Calculated properties

## KNiO2 (space group P2_1/c, No. 14)
r2SCAN+U results
formation energy: -1.20 eV/atom